DFT results

Lu3(SeO3)4F in P63 / r2SCAN / per-axis rms displacement of Lu atoms from equilibrium at 298 K 0.086 angstrom / per-axis rms displacement of Se atoms from equilibrium at 298 K 0.089 angstrom / per-axis rms displacement of O atoms from equilibrium at 298 K 0.113 angstrom / per-axis rms displacement of F atoms from equilibrium at 298 K 0.101 angstrom
LiCdPO₄ in #33 / r2SCAN / per-axis rms displacement of Li atoms from equilibrium at 298 K 0.149 angstrom / per-axis rms displacement of Cd atoms from equilibrium at 298 K 0.087 angstrom / per-axis rms displacement of P atoms from equilibrium at 298 K 0.078 angstrom / per-axis rms displacement of O atoms from equilibrium at 298 K 0.099 angstrom
ordered In₀.₅Al₀.₅Sb in #122 / r2SCAN+rVV10 / per-axis rms displacement of In atoms from equilibrium at 298 K 0.119 angstrom / per-axis rms displacement of Al atoms from equilibrium at 298 K 0.111 angstrom / per-axis rms displacement of Sb atoms from equilibrium at 298 K 0.107 angstrom
Ag2GeSeS2 in Cmc21 / r2SCAN / per-axis rms displacement of Ag atoms from equilibrium at 298 K 0.220 angstrom / per-axis rms displacement of Ge atoms from equilibrium at 298 K 0.115 angstrom / per-axis rms displacement of Se atoms from equilibrium at 298 K 0.144 angstrom / per-axis rms displacement of S atoms from equilibrium at 298 K 0.154 angstrom
Na5GeP3 in P21/c / r2SCAN / per-axis rms displacement of Na atoms from equilibrium at 298 K 0.156 angstrom / per-axis rms displacement of Ge atoms from equilibrium at 298 K 0.098 angstrom / per-axis rms displacement of P atoms from equilibrium at 298 K 0.111 angstrom
La₂CuInS₅ in #36 / r2SCAN / per-axis rms displacement of La atoms from equilibrium at 298 K 0.086 angstrom / per-axis rms displacement of Cu atoms from equilibrium at 298 K 0.116 angstrom / per-axis rms displacement of In atoms from equilibrium at 298 K 0.094 angstrom / per-axis rms displacement of S atoms from equilibrium at 298 K 0.090 angstrom
Sr₂ZnBiAs in #36 / r2SCAN+rVV10 / per-axis rms displacement of Sr atoms from equilibrium at 298 K 0.112 angstrom / per-axis rms displacement of Zn atoms from equilibrium at 298 K 0.124 angstrom / per-axis rms displacement of Bi atoms from equilibrium at 298 K 0.104 angstrom / per-axis rms displacement of As atoms from equilibrium at 298 K 0.100 angstrom
BaTeS₃ in #62 / r2SCAN+rVV10 / per-axis rms displacement of Ba atoms from equilibrium at 298 K 0.131 angstrom / per-axis rms displacement of Te atoms from equilibrium at 298 K 0.108 angstrom / per-axis rms displacement of S atoms from equilibrium at 298 K 0.134 angstrom